The reaction O-H* + Ta(NMe2)5 → O-Ta(NMe2)4* + HNMe2 (Ta(NMe2)5 = pentakis(dimethylamido)tantalum) on amorphous SiO2 with 4.1 OH per nm² (1.45 nm² cell) was studied in optB88-vdW//r2SCAN+rVV10 (remark: r2SCAN+rVV10 missed its lab check on barriers; a lower path may exist; one patch of a glass that a learned potential made; the slab has a lower form), where its activation barrier (from the adsorbed state) equals 0.03 eV and its transition-state energy (relative to the separated reactants) equals -1.46 eV.